DFT results

TiN(111), with a full layer of F in the places of the next N versus amorphous SiO2 with 4.1 OH per nm², initial uptake of tricarbonyl(trimethylenemethane)ruthenium after the inhibitor (dimethylamino)trimethylsilane (100 Pa; a layer with a one-molecule gap in each cell wherever it stays), partial pressure of the precursor: 10 Pa by transition-state theory on r2SCAN+rVV10 (no better than guessing on published processes) (remark: this method missed its lab check on sticking probabilities; first steps on ideal surfaces, not a film's selectivity; one patch of a glass that a learned potential made; the reference surface relaxed to a lower form; the slab has a lower form; this approach missed its lab check on selectivity; uptake on F-covered TiN may be too high; uptake on SiO2 is rough) => log10 of the uptake rate on F-covered TiN over that on SiO2 (150 °C) -3.6